## O2 interstitial in amorphous InGaZnO4, adjacent to a void, where the charge 0 state is a triplet O2 molecule with no metal bound to either O, Fermi energy at the conduction band edge, relative to gaseous O2
HISS results
remark: a learned potential made the glass; not checked against measurements, and a related check on crystals missed; without dispersion; one site in one model
E^f (q = 0): 1.12 eV
E^f (q = -1): -0.49 eV
E^f (q = -2): -1.14 eV

## CH2NH2 adsorbed on tetragonal MoSi2(110) with mixed Mo/Si termination
RPBE//rev-vdW-DF2 results
remark: the same calculation in rev-vdW-DF2 missed its lab check
ΔEf (vs. CH4(g), NH3(g), H2(g)): 1.23 eV

## interstitial O in amorphous In-Ga-Zn-O with an In:Ga:Zn atomic ratio of 1:3:6, at a site where it rests at charge 0 as a peroxide ion, with O bonded to Ga at 1.92 Å, Zn at 2.23 Å, and O bonded to Ga at 1.92 Å, Ga at 1.94 Å, Fermi level at the conduction band minimum, against ½O2
DFT (r2SCAN) results
remark: a learned potential made the glass; not checked against measurements, and a related check on crystals missed; a single hole may be bound too weakly; one site in one model; a lower form of another sort isn't counted
E^f (q = -1): 0.30 eV

## single-atom H adsorbate on the Mo(111) facet
optB88-vdW//rev-vdW-DF2 results
remark: the same calculation in rev-vdW-DF2 missed its lab check
formation energy with H2(g) as the reference state: -0.55 eV

## SiHOC(CH3)(CHC(CH3)(O)) adsorbed on Ir(211)
RPBE//rev-vdW-DF2 results
remark: the same calculation in rev-vdW-DF2 missed its lab check
formation energy w.r.t. CH4(g) + H2O(g) + SiH4(g) + H2(g): 3.67 eV

## Ni(NO)* on Si-terminated NiSi2(111)
r2SCAN+rVV10//rev-vdW-DF2 results
remark: the same calculation in rev-vdW-DF2 missed its lab check
formation energy ΔEf with respect to solid nickel and gaseous NH3, H2O and H2: 2.83 eV

## SiF3 on (131)-oriented C54 TiSi2 with a mixed Si/Ti terminating layer (crystal axes chosen so that a < b < c)
r2SCAN+rVV10//rev-vdW-DF2 results
remark: the same calculation in rev-vdW-DF2 missed its lab check
ΔEf (vs. HF(g), SiH4(g), H2(g)): -5.55 eV

## Rh(211) with adsorbed cyclo-CH2CHCHCHCHCH
rev-vdW-DF2 results
remark: this method missed its lab check
ΔEf [CH4(g)/H2(g) reference]: 3.85 eV

## interstitial F in amorphous In-Ga-Zn oxide (In:Ga:Zn = 2:1:1), mean over sites, Fermi level at the conduction band minimum, against ½F2
hybrid DFT (HSE06) results
remark: a learned potential made the glass; not checked against measurements
E^f (q = -1): -2.94 eV

## N_O in amorphous In-Ga-Zn-O (In:Ga:Zn = 1:1:2), O site, host d(O–Zn) = 1.93, 2.01, 2.11 Å and d(O–In) = 2.08 Å, EF = E_CBM, μ = ½E(N2) and ½E(O2)
DFT (r2SCAN) results
remark: a learned potential made the glass; not checked against measurements, and a related check on crystals missed; one site in one model
E^f (q = +1): 5.13 eV
E^f (q = -1): 4.25 eV

## CF2C(O)CHC(CF3)O adsorbed on Al-terminated θ-CuAl2(001)
r2SCAN+rVV10//rev-vdW-DF2 results
remark: the same calculation in rev-vdW-DF2 missed its lab check
formation energy w.r.t. H2O(g) + CH4(g) + HF(g) + H2(g): 6.95 eV

## CH3CCHC(CH2)O adsorbed on the (010) surface of ScSi with mixed Sc/Si termination (lattice parameters c < a < b)
r2SCAN+rVV10//rev-vdW-DF2 results
remark: the same calculation in rev-vdW-DF2 missed its lab check
ΔEf (vs. CH4(g), H2O(g), H2(g)): 4.32 eV

## substitutional fluorine impurity (F_O) in amorphous Ga2O3, for EF at the conduction band minimum and ½F2 and ½O2 reservoirs, at the oxygen site formerly bound to gallium at 1.82, 1.84 and 1.89 Å
DFT (r2SCAN) results
remark: a learned potential made the glass; not checked against measurements; one site in one model; the ion has left its site, so it's more like an interstitial near a neutral vacancy
E^f (q = -1): 0.80 eV

## adsorbed CH3N(CH2)CH2CHN(C)CH3 on Al/Co-terminated CoAl(110)
rev-vdW-DF2 results
remark: this method missed its lab check
ΔEf (vs. CH4(g), NH3(g), H2(g)): 5.72 eV

## CH3CHCHC/HfSi(210) (Si termination, lattice parameters b < c < a)
r2SCAN+rVV10//rev-vdW-DF2 results
remark: the same calculation in rev-vdW-DF2 missed its lab check
ΔEf [CH4(g)/H2(g) reference]: 3.80 eV

## CH3C(N)NC(CH2)CH2 on Ni-terminated δ-Ni2Si(100), indexed with b < a < c
rev-vdW-DF2 results
remark: this method missed its lab check
ΔEf (vs. CH4(g), NH3(g), H2(g)): 5.10 eV

## intact O2 molecule in the interstitial space of amorphous In–Ga–Zn oxide (In/Ga/Zn = 3/1/1), adjacent to a void, where the charge 0 state is a triplet O2 molecule with no metal bound to either O, Fermi energy at the conduction band edge, relative to gaseous O2
HSE06 (relaxed in HSE06) results
remark: a learned potential made the glass; not checked against measurements, and a related check on crystals missed; without dispersion; one site in one model
E^f (q = 0): 0.37 eV
E^f (q = -1): -0.09 eV
E^f (q = -2): -0.03 eV

## PO adsorbed on Pt(111)
RPBE//rev-vdW-DF2 results
remark: the same calculation in rev-vdW-DF2 missed its lab check
ΔEf (vs. H2O(g), PH3(g), H2(g)): -1.71 eV

## N vacancy near the Si3N4/Al0.25Ga0.75N interface, polar faces of Al0.25Ga0.75N, a-Si3N4/Al0.25Ga0.75N(000-1) N-face, interface 2, 3.7 Å into the a-Si3N4, site bonded to 3 Si, EF = E_VBM(Al0.25Ga0.75N), N2 molecule reference
DFT (r2SCAN) results
remark: one site in one model; includes a wider rearrangement of the stack; the carrier is trapped on other atoms nearby; not converged with the cell's size; not checked against measurements
defect formation energy E_f for q = 0: 1.79 eV

## near-interfacial V_O in an amorphous ZrO2/Al2O3 bilayer, both layers amorphous, depth 4.1 Å in a-ZrO2 from interface 2, site with 3 Zr bonds, Fermi level at the a-ZrO2 valence-band maximum, referenced to O2 molecules
HISS results
remark: one site in one model; not converged with the cell's size; a lower structure may be missing; not checked against measurements
defect formation energy E_f for q = +2: -3.78 eV

## Ru(Me-amd)(CO)2 adsorbed on Ru/Si-terminated CsCl-type RuSi(110), Me-amd: N,N'-dimethylacetamidinate
rev-vdW-DF2 results
remark: this method missed its lab check
formation energy E_f with respect to solid ruthenium and gaseous CH4, NH3, H2O and H2: 6.09 eV

## interstitial hydrogen in amorphous gallium zinc oxide (Ga:Zn = 1:1), mean over 7 sites with 1 Ga + 1 Zn around the site, Fermi level at the conduction band minimum, against ½H2
hybrid DFT (HSE06) results
remark: a learned potential made the glass; not checked against measurements
formation energy E_form at net charge -1, using only hydride-type structures at net charge -1: 0.70 eV

## adsorbed CHNC on Ru(0001)
r2SCAN+rVV10//rev-vdW-DF2 results
remark: the same calculation in rev-vdW-DF2 missed its lab check
ΔEf (vs. CH4(g), NH3(g), H2(g)): 3.30 eV

## adsorbed CH3CCH2 on Co/Si-terminated CoSi(100)
RPBE//rev-vdW-DF2 results
remark: the same calculation in rev-vdW-DF2 missed its lab check
ΔEf [CH4(g)/H2(g) reference]: 2.97 eV